Computed values

Task: estimate the DFT-r2SCAN result for lithium gallate (LiGaO₂) [I4̄2d].
Answer: K0 98 GPa

Q: What does r2SCAN+rVV10 give for K3V5O14 [P31m]?
A: The K0 is 49 GPa.

Task: estimate the DFT-r2SCAN result for FeCoP₂ [P2₁/m].
Answer: K0 215 GPa

Q: What does r2SCAN+U give for VOF [Pnma]?
A: The K0 is 122 GPa.

Task: estimate the DFT-r2SCAN result for Hf₂ZrN₄ [Cmcm].
Answer: K0 246 GPa

Task: estimate the DFT-r2SCAN result for orthorhombic perovskite scandium aluminate.
Answer: K0 229 GPa
When it is measured, the bulk modulus is 218 GPa (GdFeO3-type perovskite, isothermal, from high-pressure compression).

Q: What does DFT-PBEsol give for CaIn5Pb2 [P4/mmm]?
A: The K0 is 43 GPa.

Task: estimate the DFT-r2SCAN result for Cu2GaAl3 [P-4m2].
Answer: K0 105 GPa